Simulation summary

Nb2TaW3 (#35) by HSE06 → volume per atom 16.8 Å³/atom
Ga2GeMgN4 (#121) by PET-OMAD-S (machine-learned potential) (remark: without LO-TO splitting) → highest phonon wavenumber at q = 0 (without LO–TO splitting) 696 cm⁻¹
Cd2S3Se3Zn4 (#156), (10-10) in-plane biaxial strain of +0.5% by PBEsol → lowest optical phonon frequency at Γ (imaginary shown as negative) 27.42 cm⁻¹
CdSeSnTe (#26) by SCAN+rVV10 → ΔHf -0.34 eV atom⁻¹
N3Ta2V (#38) by PBEsol+DMFT → theoretical bandgap 0.00 eV
Ag2O4Zn (#88), in the Ag2CdO4 lattice by LDA → theoretical bandgap 0.92 eV
ordered SnS0.8Te0.2 (#166) by PET-OMat-S (machine-learned potential) → volume per atom 26.4 Å³/atom
Sc2AlIn (Fm-3m), on the lattice of Sc2ZnIn by HISS (remark: without LO-TO splitting) → highest phonon wavenumber at q = 0 (without LO–TO splitting) 259 cm⁻¹
AlTa3 (#63) by PBEsol → bulk resistivity at room temperature 37.5 μΩ·cm; vs observed: AlTa3 (phase not stated): resistivity 489 μΩ cm
BCHf2 (#38) by N12 → ΔHf -0.61 eV atom⁻¹
B8Ta3Zn (#191) by r²SCAN+SOC → ΔHf -0.44 eV atom⁻¹
TiNb2Mo3 (Amm2) by r²SCAN+SOC → theoretical bandgap 0.00 eV